Simulation summary

| compound | symmetry | system | functional | H-S distance (in the most stable configuration found) [Å] |
|---|---|---|---|---|
| hexagonal Ru | P6₃/mmc | H_i–S_Ru defect pair, 96-atom host supercell | r2SCAN meta-GGA | 2.42 |